With PET-OMat-S (machine-learned potential), we obtain for CoHf2 (I4/mcm) an isotropic shear modulus μ (Hill approximation) of 28.18 GPa, a Hill Young's modulus E_H of 78.93 GPa, an elastic stiffness constant C11 of 187.7 GPa, an elastic stiffness constant C12 of 150.7 GPa, an elastic stiffness constant C13 of 87.55 GPa and an elastic stiffness constant C33 of 180.5 GPa.

Calculations on Ba2RuRhGe2 (P-4m2) with LDA yield a formation energy from the elements of -0.61 eV per atom.

Calculations on CaO2Tl2 (R-3m) with LDA yield a formation energy from the elements of -1.78 eV per atom.

With MS0, we obtain for CHf2In MAX phase (8 GPa) a DOS within ~0.2 eV of E_F of 0.228 states/eV per atom.